Calculated properties

With BEEF-vdW, we obtain for W$_{2}$MoSi (P4$_{2}$/mmc) (at the lattice parameters of V$_{2}$MoSi) a density of states N(E) averaged over approximately E$_{F}$ ± 0.2 eV of 0.409 states/eV per atom.
Calculations on Sr$_{2}$PdPtGe$_{6}$ (Amm2) with r2SCAN+SOC yield a density of states N(E) averaged over approximately E$_{F}$ ± 0.2 eV of 0.349 states/eV per atom.
Calculations on Nb$_{7}$Ta (I4/mmm) with HSEsol yield a density of states N(E) averaged over approximately E$_{F}$ ± 0.2 eV of 1.155 states/eV per atom.
Calculations on TaPdCu (P-6m2) (at the lattice parameters of TaNiCu) with r2SCAN+rVV10 yield a density of states N(E) averaged over approximately E$_{F}$ ± 0.2 eV of 0.552 states/eV per atom, a Fermi velocity averaged over the Fermi surface of 5.525 10⁵ m/s, an intraband plasma frequency ω$_{p}$ (isotropic average) of 6.668 eV, a ħω_p,ab of 6.062 eV, an intraband plasma frequency ω$_{p}$ (E ∥ c) of 7.740 eV and a mean ρ$_{0}$ × λ over crystal directions of 7.412 10⁻¹⁶ Ω m².
With HISS, we obtain for CuAl6Si2 (P-62m) a density of states N(E) averaged over approximately E$_{F}$ ± 0.2 eV of 0.308 states/eV per atom.
Calculations on Sr$_{2}$Cu (I4/mcm) with LDA (VWN) yield a density of states N(E) averaged over approximately E$_{F}$ ± 0.2 eV of 0.863 states/eV per atom.
Calculations on tetragonal SrCuO$_{2}$ (+3.6% strain along [110], no Poisson relaxation) with PBEsol yield a density of states N(E) averaged over approximately E$_{F}$ ± 0.2 eV of 0.190 states/eV per atom, a Fermi velocity averaged over the Fermi surface of 6.476 10⁵ m/s, an intraband plasma frequency ω$_{p}$ (isotropic average) of 4.015 eV, a mean ρ$_{0}$ × λ over crystal directions of 20.49 10⁻¹⁶ Ω m², an energy relative to the unstrained structure of 14.63 meV/atom and a σ (uniaxial, tension positive) of 9.783 GPa.
Calculations on ScGe2 (Cmcm) (+2% biaxial strain in the (001) plane, other dimensions held) with r²SCAN yield a density of states N(E) averaged over approximately E$_{F}$ ± 0.2 eV of 0.410 states/eV per atom, an energy relative to the unstrained structure of 8.316 meV/atom and an average in-plane stress (tensile positive) of 3.454 GPa.
With PBEsol, we obtain for TiHfSSe$_{3}$ (P3m1) (under an applied pressure of 1 GPa) a density of states N(E) averaged over approximately E$_{F}$ ± 0.2 eV of 0.176 states/eV per atom.
Calculations on Y$_{2}$NiZnSi$_{2}$ (Pmm2) (under an applied pressure of 7.5 GPa) with HSE06 (remark: doubtful: the cell's symmetry or starting geometry may have kept it from a lower structure) yield a density of states N(E) averaged over approximately E$_{F}$ ± 0.2 eV of 0.420 states/eV per atom.
Calculations on InAl3N2As2 (P3m1) with PBEsol yield a density of states N(E) averaged over approximately E$_{F}$ ± 0.2 eV of 0.110 states/eV per atom.
With LDA (VWN), we obtain for black phosphorus (Cmce) a density of states N(E) averaged over approximately E$_{F}$ ± 0.2 eV of 0.037 states/eV per atom.
With r2SCAN+D3(BJ), we obtain for AgInSe$_{2}$ (silver indium selenide) (R-3m) a density of states N(E) averaged over approximately E$_{F}$ ± 0.2 eV of 0.220 states/eV per atom and a Fermi velocity averaged over the Fermi surface of 3.600 10⁵ m/s.
With HISS, we obtain for Zn$_{3}$Ag (P-6m2) (at the lattice parameters of Au$_{3}$Ag) (remark: doubtful) a density of states N(E) averaged over approximately E$_{F}$ ± 0.2 eV of 0.265 states/eV per atom and a Fermi velocity averaged over the Fermi surface of 9.816 10⁵ m/s.
Calculations on Ca$_{2}$Ag$_{3}$Ga (Cm) with r²SCAN yield a density of states N(E) averaged over approximately E$_{F}$ ± 0.2 eV of 0.520 states/eV per atom, an intraband plasma frequency ω$_{p}$ (isotropic average) of 3.836 eV and a mean ρ$_{0}$ × λ over crystal directions of 16.89 10⁻¹⁶ Ω m².
With rVV10, we obtain for MnGaGe (P4/nmm) a density of states N(E) averaged over approximately E$_{F}$ ± 0.2 eV of 0.622 states/eV per atom, a spin polarization near E$_{F}$ of -5.41 % and a max. atomic spin moment m$_{s}$ of 2.125 μ_B. When it is measured, the ordered moment is 1.66 μB (Cu2Sb type, for Mn, M(I) site).
Calculations on Hf$_{2}$TiRh (P4/mmm) with r2SCAN+rVV10 yield a density of states N(E) averaged over approximately E$_{F}$ ± 0.2 eV of 1.179 states/eV per atom and a Fermi velocity averaged over the Fermi surface of 2.744 10⁵ m/s.
Calculations on CsKTl2Pb2 (P4mm) with SCAN+rVV10 (remark: doubtful) yield a density of states N(E) averaged over approximately E$_{F}$ ± 0.2 eV of 0.315 states/eV per atom.
With PBEsol, we obtain for PtRh (R-3m) a density of states N(E) averaged over approximately E$_{F}$ ± 0.2 eV of 1.694 states/eV per atom, a Fermi velocity averaged over the Fermi surface of 4.342 10⁵ m/s, an intraband plasma frequency ω$_{p}$ (isotropic average) of 8.802 eV, a ħω_p,ab of 8.594 eV, an intraband plasma frequency ω$_{p}$ (E ∥ c) of 9.205 eV and a mean ρ$_{0}$ × λ over crystal directions of 3.473 10⁻¹⁶ Ω m².
Calculations on Ti$_{2}$S$_{2}$SeTe (P3m1) with BEEF-vdW yield a density of states N(E) averaged over approximately E$_{F}$ ± 0.2 eV of 0.436 states/eV per atom.
Calculations on SrAuSb (P-6m2) (+1.6% [11-20] uniaxial strain) with LDA yield a density of states N(E) averaged over approximately E$_{F}$ ± 0.2 eV of 0.176 states/eV per atom.
With r²SCAN, we obtain for CoB (cobalt monoboride) (Pnma) (-1.5% isotropic strain within the (010) plane) a density of states N(E) averaged over approximately E$_{F}$ ± 0.2 eV of 0.161 states/eV per atom, an energy relative to the unstrained structure of 5.745 meV/atom and an average in-plane stress (tensile positive) of -8.430 GPa.
With HSE06, we obtain for Au$_{3}$Sn$_{2}$In (P-6m2) a density of states N(E) averaged over approximately E$_{F}$ ± 0.2 eV of 0.275 states/eV per atom.
With vdW-DF3-opt1, we obtain for V$_{3}$Ni$_{2}$ (I4/mmm) (+2% strain along [001], no Poisson relaxation) a density of states N(E) averaged over approximately E$_{F}$ ± 0.2 eV of 0.918 states/eV per atom, an energy relative to the unstrained structure of 5.383 meV/atom and a σ (uniaxial, tension positive) of 7.398 GPa.
Calculations on Ga$_{3}$AlP$_{2}$Sb$_{2}$ (P3m1) (-1% [11-20] uniaxial strain) with r²SCAN yield a density of states N(E) averaged over approximately E$_{F}$ ± 0.2 eV of 0.021 states/eV per atom, an energy relative to the unstrained structure of 0.793 meV/atom and a σ (uniaxial, tension positive) of -1.060 GPa.
Calculations on ScIrGa2 (Cmcm) with r2SCAN+SOC yield a density of states N(E) averaged over approximately E$_{F}$ ± 0.2 eV of 0.534 states/eV per atom.
Calculations on Ta5Mo (Cmmm) with HSE06 yield a density of states N(E) averaged over approximately E$_{F}$ ± 0.2 eV of 0.900 states/eV per atom.
Calculations on Ti2Au2NiCuZn2 (P-4m2) with r²SCAN yield a density of states N(E) averaged over approximately E$_{F}$ ± 0.2 eV of 0.632 states/eV per atom.
With MS-B86bl, we obtain for YCuInAl$_{4}$ (P4/mmm) a density of states N(E) averaged over approximately E$_{F}$ ± 0.2 eV of 0.379 states/eV per atom.
Calculations on V6Sn2O (P-3m1) (on the lattice of Ti6Sn2O) with HSE06 yield a density of states N(E) averaged over approximately E$_{F}$ ± 0.2 eV of 0.462 states/eV per atom.
With LDA, we obtain for NiCu3 (Pm-3m) (on the lattice of NiPt3) (remark: doubtful) a density of states N(E) averaged over approximately E$_{F}$ ± 0.2 eV of 0.608 states/eV per atom and a Fermi velocity averaged over the Fermi surface of 3.709 10⁵ m/s.
With PBEsol, we obtain for BaAuIn$_{3}$ (I4mm) a density of states N(E) averaged over approximately E$_{F}$ ± 0.2 eV of 0.399 states/eV per atom, a G$_{Hill}$ of 22.14 GPa, a Young's modulus (Voigt–Reuss–Hill average) of 58.33 GPa, a second-order elastic constant C$_{11}$ of 84.33 GPa, a second-order elastic constant C$_{12}$ of 20.76 GPa and a second-order elastic constant C$_{13}$ of 49.70 GPa.